DFT results

crystal & case & method & remark & reaction threshold energy from thermochemistry at 0 K [eV] \\
\hline
gas-phase ion-pair formation e⁻ + W(CO)(NH3) → W(NH3)⁻ (as loosely held pieces) + CO⁺ + e⁻ & - & CCSD(T)//ωB97X-D3(BJ) & not checked against measurements & 15.13 \\
the gas-phase dissociative electron attachment e⁻ + n-C4H10 → nBu⁻ + H & parent molecule: butane & r2SCAN-D4//ωB97X-D3(BJ) & not checked against measurements & 4.25 \\
the gas-phase dissociative electron attachment e⁻ + Al(EtCp)Me → AlMe + EtCp⁻ & - & r2SCAN-D4//ωB97X-D3(BJ) & not checked against measurements & 0.58 \\
dissociative electron capture by gaseous VCl$_3$I to give VCl$_2$I⁻ and atomic chlorine & - & B2GP-PLYP-D3(BJ)//ωB97X-D3(BJ) & not checked against measurements & 0.41 \\
gas-phase ion-pair formation e⁻ + WPhF5 → WF5⁻ + Ph⁺ + e⁻ & - & B2GP-PLYP-D3(BJ)//ωB97X-D3(BJ) & not checked against measurements & 8.57 \\
gas-phase dissociative ionization e⁻ + IrMe(CO)4 → IrMe(CO)3⁺ + CO + 2 e⁻ & - & r2SCAN-D4//ωB97X-D3(BJ) & not checked against measurements & 9.76 \\
dissociative attachment of a free electron to an isolated PO molecule producing P and O⁻ & - & PBE0-D3(BJ)//ωB97X-D3(BJ) & not checked against measurements & 4.58 \\
the gas-phase dissociative electron attachment e⁻ + GaEt3 → GaEt2⁻ + C2H5 & - & r2SCAN-D4//ωB97X-D3(BJ) & not checked against measurements & 1.75 \\